First-principles data

| Compound | Method | E_surf [J/m2] |
|---|---|---|
| (110) G-phase Ta6Co16Ge7 surface | DFT-r2SCAN | 2.17 |